## hexagonal close-packed Ti (0001), 18.6 Å thick
RPBE results
E_vac − E_F: 4.29 eV
observed: work function 4.45 eV (hcp, (0001) face)

## CuNi3I8 (C2/m), sheet, 2 layers
r2SCAN+rVV10 results
E_vac − E_F: 5.68 eV

## TaHfSi (0 1 0) (Amm2), 7.1 Å thick
GGA-PBE results
E_vac − E_F: 4.51 eV

## NbTiSi4 (0 1 0) (Amm2), 5.3 Å thick
r²SCAN results
E_vac − E_F: 4.58 eV